- amorphous MoO$_{3}$ with an OH density of 4.1 nm⁻², as a model of native Mo oxide, reaction O-H* + Ru(EtCp)2 → O-Ru(EtCp)* + EtCpH (Ru(EtCp)2 = bis(ethylcyclopentadienyl)ruthenium), 1.46 nm² cell, gas at 10 Pa: transition-state theory on HSE06-D3(BJ)//r²SCAN+rVV10 (remark: r2SCAN+rVV10 missed its lab check on sticking probabilities; one patch of a glass that a learned potential made) log10 of the reverse rate constant in s⁻¹ (250 °C) 9.2, log10 of the reaction probability per collision (250 °C) -5.3
- non-crystalline TiO$_{2}$ with 4.1 surface OH groups per square nanometer, reaction O-H* + Ru(dmbd)(CO)3 → O-Ru(CO)3(dmbd·H)* (Ru(dmbd)(CO)3 = tricarbonyl(2,3-dimethylbutadiene)ruthenium), 1.46 nm² cell, gas at 10 Pa: transition-state theory on ωB97M-V//r²SCAN+rVV10 (remark: r2SCAN+rVV10 missed its lab check on sticking probabilities; a lower path may exist; one patch of a glass that a learned potential made) log10 of the reverse rate constant in s⁻¹ (250 °C) 8.3
- bare Cu(111) surface, reaction Hf(OtBu)4 → Hf(OtBu)3* + OtBu* (Hf(OtBu)4 = tetrakis(tert-butoxo)hafnium) at a full inhibitor layer of acetylacetone (enol) (bound by Hacac → C5H7O2* + ½ H2; 2.7 per nm²), less one molecule per cell,, 1.48 nm² cell, gas at 10 Pa: transition-state theory on r²SCAN+rVV10 (remark: not checked against measurements; a product has no bond to the surface, and might desorb; an unconfirmed saddle; includes a rearrangement of the surface; the inhibitors move aside, over an unknown barrier; with estimated vibrations) log10 of the reverse rate constant in s⁻¹ (250 °C) -4.0
- bare W(110), reaction MoOF4 → MoF4* + O*, 1.13 nm² cell, gas at 10 Pa: transition-state theory on r²SCAN+rVV10 (remark: this method missed its lab check on sticking probabilities; a higher saddle may lie on the way; a structure isn't fully relaxed) log10 of the reverse rate constant in s⁻¹ (250 °C) 4.3
- non-crystalline Al$_{2}$O$_{3}$ with 7.2 surface OH groups per square nanometer, reaction [C6H6N]* + MoOF4 → F* + [C6H6N]MoOF3 at a full inhibitor layer of aniline (bound by aniline + OH* → C6H6N* + H2O; 4.5 per nm²), 1.11 nm² cell, gas at 10 Pa: transition-state theory on r²SCAN+rVV10 (remark: not checked against measurements; from a constrained structure, not a true saddle; in the adsorbed product the ligand only bridges to the surface; one patch of a glass that a learned potential made; the slab has a lower form; the top may be a constrained point on the way into the layer; with estimated vibrations) log10 of the reverse rate constant in s⁻¹ (400 °C) 4.6
- bare Mo(110), reaction MoCl5 → MoCl4* + Cl* at a full inhibitor layer of pivalic acid (bound by tBuCOOH → C5H9O* + O* + ½ H2; 2.6 per nm²), 1.54 nm² cell, gas at 10 Pa: transition-state theory on rev-vdW-DF2//r²SCAN+rVV10 (remark: not checked against measurements; from a constrained structure, not a true saddle; other bonds change too; the inhibitors move aside, over an unknown barrier; the top may be a constrained point on the way into the layer; with estimated vibrations) log10 of the reverse rate constant in s⁻¹ (400 °C) 5.0
- non-crystalline HfO$_{2}$ with 6.7 surface OH groups per square nanometer, reaction O-H* + HfCp(NMe2)3 → O-Hf(C5H5)(NMe2)2* + HNMe2 (HfCp(NMe2)3 = (cyclopentadienyl)tris(dimethylamido)hafnium) at a full inhibitor layer of acetic acid (bound by AcOH + OH* → C2H3O2* + H2O; 6.7 per nm²), less one molecule per cell,, 1.19 nm² cell, gas at 10 Pa: transition-state theory on r²SCAN+rVV10 (remark: not checked against measurements; a surface atom is drawn up, over an unknown barrier; from a constrained structure, not a true saddle; one patch of a glass that a learned potential made; other bonds change too; the top may be a constrained point on the way into the layer; with estimated vibrations) log10 of the reverse rate constant in s⁻¹ (250 °C) -9.3
- chlorine-passivated Si$_{0.5}$Ge$_{0.5}$(100)-(2×1) surface with a single Cl on every dimer atom, reaction BCl3 → BCl2* + Cl* (with further changes of bonds, opening one of the surface's Si-Ge bonds), 1.22 nm² cell, gas at 10 Pa: transition-state theory on optB88-vdW//r²SCAN+rVV10 (remark: r2SCAN+rVV10 missed its lab check on sticking probabilities; one random arrangement of the alloy; other bonds change too) log10 of the reverse rate constant in s⁻¹ (250 °C) 7.3
- AlN(0001), with NH2 on three in four of the top Al atoms and NH3 on the rest, reaction N-H* + MoOF4 → N-MoOF3* + HF, 1.00 nm² cell, gas at 10 Pa: transition-state theory on ωB97M-V//r²SCAN+rVV10 (remark: r2SCAN+rVV10 missed its lab check on sticking probabilities; an unconfirmed saddle; other bonds change too; the polar slab has an unscreened field; the saddle may be that of another motion; with estimated vibrations) log10 of the reverse rate constant in s⁻¹ (250 °C) 0.1, log10 of the reaction probability per collision (250 °C) -4.0
- native cobalt oxide, modelled as wurtzite CoO(0001) with 5.7 bridging OH/nm², reaction Ru(EtCp)2 → C14H17Ru* + H* (by C-H scission, and then H2O leaves to the gas; Ru(EtCp)2 = bis(ethylcyclopentadienyl)ruthenium) at a full inhibitor layer of aniline (bound by aniline + OH* → C6H6N* + H2O; 3.6 per nm²), less one molecule per cell,, 1.40 nm² cell, gas at 10 Pa: transition-state theory on r²SCAN+rVV10 (remark: not checked against measurements; an unconfirmed saddle; other bonds change too; the reference layer relaxed to a lower form; with estimated vibrations) log10 of the reverse rate constant in s⁻¹ (250 °C) 10.5
- bare Ru(0001) surface, reaction [C4H6O]H* + RuO4 → [C4H6O]ORuO2(OH)* at a full inhibitor layer of butanal (bound by butanal → C4H7O* + ½ H2; 3.8 per nm²), 1.57 nm² cell, gas at 10 Pa: transition-state theory on optB88-vdW//r²SCAN+rVV10 (remark: not checked against measurements; its electronic state is in doubt; with estimated vibrations) log10 of the reverse rate constant in s⁻¹ (250 °C) -2.5, log10 of the reaction probability per collision (250 °C) -0.2
- non-crystalline Ta$_{2}$O$_{5}$ with 4.7 surface OH groups per square nanometer, reaction O-H* + Ru(PhEt)(Et-chd) → O-Ru(PhEt)(Et-chd·H)* (Ru(PhEt)(Et-chd) = (1-ethyl-1,4-cyclohexadiene)(ethylbenzene)ruthenium), 1.27 nm² cell, gas at 10 Pa: transition-state theory on HSE06-D3(BJ)//r²SCAN+rVV10 (remark: r2SCAN+rVV10 missed its lab check on sticking probabilities; a lower path may exist; a structure isn't fully relaxed; one patch of a glass that a learned potential made; the path runs on past a lower product; the slab has a lower form; with estimated vibrations) log10 of the reverse rate constant in s⁻¹ (250 °C) 12.3